Computed values

When Y3Cu3Sb4 in I-43d is calculated with r2SCAN+rVV10, the net spin moment is 0.00 μB/atom.
Measurements on SrRuO3 (orthorhombic) find a saturation moment per atom of 0.28 μB (low temperature). When SrRuO3 in C2221 is calculated with r²SCAN, the net spin moment is 0.00 μB/atom.
We ran r²SCAN on Y9Al in Cmmm and found that its net spin moment is 0.00 μB/atom.
We ran r²SCAN on Si9O17Te in P21 and found that its net spin moment is 0.00 μB/atom.
When La2NiSiO6 in R-3 is calculated with r²SCAN, the net spin moment is 0.00 μB/atom.
When LiCuGaAlS4 in P222_1 is calculated with r2SCAN+rVV10, the net spin moment is 0.00 μB/atom.
We ran optB86b-vdW on BeBi in Pmma and found that its net spin moment is 0.00 μB/atom.
When FePd13 in C2/m is calculated with r²SCAN, the net spin moment is 0.57 μB/atom.
We ran r2SCAN+rVV10 on Hg2CdS3 in Cc and found that its net spin moment is 0.00 μB/atom.
We ran r2SCAN+rVV10 on Li5Ge2 in R-3m and found that its net spin moment is 0.00 μB/atom.
When Bi2NiO4 in P42/mbc is calculated with r²SCAN, the net spin moment is 0.00 μB/atom.
We ran r²SCAN on ZrTi2N3 in C2/m and found that its net spin moment is 0.00 μB/atom.
We ran r²SCAN on rhombohedral NiS and found that its net spin moment is 0.00 μB/atom.
We ran r²SCAN on MnIr3PtGa3 in I4_1/amd (remark: the magnetic order is undecided) and found that its net spin moment is 0.00 μB/atom.
We ran r²SCAN on Mg2SnSe4 in P2/m and found that its net spin moment is 0.00 μB/atom.
When RbTi3N4 in P2_1/m is calculated with r²SCAN, the net spin moment is 0.00 μB/atom.